{"compound": "BN", "space_group": "F-43m, no. 216", "system": "magnesium at the boron position, charge 0, spin 1/2, about C3v symmetry, nucleus: B with 4 N at 1.53 to 1.57 Å, 1.53 Å from the atom with the most spin, mean of 3 alike", "method": "r2SCAN on HSE06 geometries", "boron-11 quadrupole coupling constant (QCC) [MHz]": 0.33, "local spin population from Voronoi analysis [electrons]": -0.004}